Simulation summary

gas-phase ion-pair dissociation e⁻ + NiHCl → NiCl⁺ + H⁻ + e⁻ / r²SCAN-D4//ωB97X-D3(BJ) (remark: not checked against measurements) / E_th (thermochemical, 0 K): 10.85 eV
atomic phosphorus adsorbed as a layer on Co/Si-terminated CoSi2(110), 1.21 nm² surface supercell / rev-vdW-DF2 (remark: not checked against measurements) / mean energy of formation per adsorbate from PH3(g) and H2(g) at 0.8 per nm²: -1.08 eV / mean energy of formation per adsorbate from PH3(g) and H2(g) at 2.5 per nm²: -0.99 eV / mean energy of formation per adsorbate from PH3(g) and H2(g) at 4.9 per nm²: -0.93 eV / mean energy of formation per adsorbate from PH3(g) and H2(g) at 9.9 per nm²: -0.86 eV / mean energy of formation per adsorbate from PH3(g) and H2(g) at 12.4 per nm²: -0.75 eV / mean energy of formation per adsorbate from PH3(g) and H2(g) at 14.8 per nm²: -0.59 eV
amorphous oxide with a metal composition of In:Ga:Zn = 1:3:2, In atom (bonded to 5 O at 2.09 to 2.18 Å), non-defective cell, melt-quench realization 4 / HSE06 on r²SCAN geometries (remark: such values missed their lab check, which had only other elements; a learned potential made the glass) / indium-115 quadrupolar coupling C_Q: -244 MHz
electron attachment to an isolated TaCl2(OH) molecule with dissociation into neutral TaCl2 and the OH⁻ anion / r²SCAN-D4//ωB97X-D3(BJ) (remark: not checked against measurements; a ground state's spin is unsure) / E_th (thermochemical, 0 K): 3.77 eV
Ta (space group Im-3m), free-standing 1.15 nm thick (111) film, 12 atomic layers, 300 K, current along [1-21] / RPBE on rescaled r²SCAN geometries (remark: not checked against measurements; functionals differ widely on its moments) / width-normalized ballistic conductance at ΔE_F = -0.2 eV: 10.8 G₀/nm / width-normalized ballistic conductance at ΔE_F = -0.1 eV: 9.17 G₀/nm / width-normalized ballistic conductance at ΔE_F = +0.1 eV: 7.55 G₀/nm / width-normalized ballistic conductance at ΔE_F = +0.2 eV: 7.29 G₀/nm
oxygen vacancy in amorphous indium–gallium–zinc oxide (In:Ga:Zn atomic ratio 3:2:1), 174-atom supercell, sample 6 / HSE06 (relaxed in HSE06) (remark: a learned potential made the glass; not checked against measurements) / macroscopic migration barrier, highest saddle on the easiest long-range path minus deepest-site energy, q = +2: 1.46 eV
a shorted capacitor of polar (Pca21) Hf0.5Zr0.5O2 (111) between Ru(0001) electrodes, 6 cation planes thick, ordered alloy, hcp Ru strained to fit the film, abrupt single-domain model, polarization counted from cubic fluorite, with Y in place of all the outermost cations and 1/2 O removed for each outermost cation at its top interface, polarized toward the top interface / r²SCAN+rVV10 (remark: not checked against measurements) / out-of-plane electric field in the film (negative when opposite to the polarization): 1.9 MV/cm
a-In-Ga-O (cation ratio In:Ga = 1:1), O atom (bonded to 3 In and 1 Ga; 3.01 Å from the defect) at interstitial H (charge +1; as a hydroxyl; nearest metals Ga at 2.4 Å, In at 2.6 Å, In at 2.6 Å, In at 2.9 Å and In at 3.2 Å) / DFT-r2SCAN (remark: such values missed their lab check; a learned potential made the glass) / ¹⁷O NMR quadrupolar coupling parameter C_Q: -2.70 MHz / electric-field-gradient (EFG) asymmetry η: 0.67
CoSi (space group No. 198), free-standing 1.75 nm thick (100) film, 32 atomic layers thick, both Co/Si surface layers 0.87 Å above the subsurface Co/Si layer as cut / PBEsol on rescaled r²SCAN geometries (remark: functionals differ widely on its moments) / largest local magnetic moment on any atom: 0.00 μB
gaseous Hf(NMe2)(OEt)⁻, anion of: (dimethylamido)(ethoxo)hafnium / ωB97M-V//ωB97X-D3(BJ) (remark: more diffuse functions might bind the anion more) / GS spin multiplicity: 2
ZnO, N(O) defect, defect charge -1, concentration 1e20 cm⁻³, carrier-phonon scattering not included / PBEsol (partly with r²SCAN force constants) + T-matrix and Boltzmann transport (remark: the same calculation in r2SCAN missed its lab check on dopants that give free carriers; the defect's scattering is probably a little low) / mean phonon-defect scattering rate at 1.5 THz (force-constant perturbation only): 0.27 ns⁻¹ / mean phonon-defect scattering rate at 2 THz (force-constant perturbation only): 0.76 ns⁻¹ / mean phonon-defect scattering rate at 3 THz (force-constant perturbation only): 9.6 ns⁻¹ / mean phonon-defect scattering rate at 4 THz (force-constant perturbation only): 6.9 ns⁻¹
CH3 loss from Al(CH3)3* to give Al(CH3)2* and CH3* on Rh(111) with a pre-existing adlayer of 3.0 CH3 per nm², 1.01 nm² surface supercell / harmonic transition-state theory on r²SCAN+rVV10//rev-vdW-DF2 (remark: the same calculation in rev-vdW-DF2 missed its lab check on clean surfaces' barriers; the layer rearranges into a higher form than its reference, and a lower one may exist; the search may have missed a lower arrangement of the layer; only an estimate, as no saddle converged; the slab's lower magnetic state isn't used; may be too fast, as any rise to the separated fragments isn't counted) / log10 of the forward rate coefficient in s⁻¹ at 200 °C: 10.0 / log10 of the forward rate coefficient in s⁻¹ at 300 °C: 10.5 / log10 of the forward rate coefficient in s⁻¹ at 400 °C: 10.9 / log₁₀ of the reaction probability per gas-surface collision at 300 °C, without blocking by the layer: 0.0